DFT results

When Sr3GaP3 [Cmce, orthorhombic] is calculated with r2SCAN+rVV10, the shortest Ga–P distance is 2.40 Å, the shortest Sr–Ga distance is 3.07 Å and the shortest Sr–P distance is 3.08 Å. We ran r2SCAN+U on NiRhAsO6 [P-31c] (at 600 K) and found that its lattice thermal conductivity (kL) is 6.4 W m-1 K-1, its lattice thermal conductivity κ_pure of isotopically pure material is 6.4 W m-1 K-1, its polycrystalline lattice thermal conductivity (100 nm grain size) is 4.8 W m-1 K-1, its lattice thermal diffusivity αL is 1.7 mm²/s, its volumetric specific heat at constant volume is 3.74 MJ/(m³ K) and its heat-capacity-weighted mean anharmonic linewidth relative to frequency (%) is 2.9. We ran r²SCAN on In6IrO12 [R-3] and found that its percent change in lattice parameter a per 1% change in volume is 0.34 and its % change in c per 1% change in cell volume is 0.32. When Zn4BeS5 [I-4m2, tetragonal] is calculated with r²SCAN, the highest thickness-shear piezoelectric coupling K² is 0.1 %, the max. e31,f (clamped film) is 0.09 C/m² and the energy harvesting figure of merit in the optimum orientation is 0.1 GPa. We ran r2SCAN+rVV10 on PbCN2 [Pnma] (remark: without LO-TO splitting) and found that its maximum zone-center phonon frequency (no LO-TO splitting) is 2012 cm-1. When Ca3CuRhO6 [C2/c, monoclinic] (temperature: 300 K) is calculated with r²SCAN, the phonon frequency at which cumulative κ_lat reaches 50% of the total is 70 cm-1 and the phonon frequency at which cumulative κ_lat reaches 90% of the total is 211 cm-1. We ran r²SCAN on Nb2V2C3 [C2/m, monoclinic] and found that its one-dimensional rms displacement of Nb atoms at 0 K is 0.031 Å, its one-dimensional rms displacement of V atoms at 0 K is 0.036 Å and its one-dimensional rms displacement of C atoms at 0 K is 0.050 Å. We ran r²SCAN on Ca2MgSi2O7 [P-42_1m, tetragonal] and found that its optical permittivity ε_opt is 2.75, its ionic dielectric constant ε_ion is 7.94, its refr. index is 1.66, its birefringence Δn is 0.008, its reflectance in the transparent region below the gap is 0.061 and its αe is 13.4 Å³ per formula unit. As measured, it has a refractive index of 1.63 (akermanite, at 589 nm, single value for birefringent crystal) and a size of the birefringence of 0.006 (åkermanite). We ran r2SCAN and HSE06 on CaZr2IrO8 [Cmmm, orthorhombic] and found that its frequency of the strongest IR mode is 558 cm-1, its integrated molar absorption coefficient of the strongest IR band is 4402 km/mol, its IR intensity summed over all modes is 21179 km/mol and its maximum polar-mode LO frequency ωLO is 805 cm-1. When HfAsS [Immm, orthorhombic] is calculated with r²SCAN, the phonon energy at which the cumulative resistivity at 77 K reaches 50% of its total is 13 meV. When ZnSe [R3m] is calculated with r²SCAN, the calculated band gap Eg is 1.88 eV. Experimentally, ZnSe (F-43m) has a band gap of 2.8 eV (bulk). When BaAgAs [P63/mmc] (at 300 K) is calculated with r2SCAN+rVV10, the κL,a is 3.6 W m-1 K-1, the b-direction phonon thermal conductivity kph is 3.6 W m-1 K-1 and the κph ∥ c is 2.9 W m-1 K-1.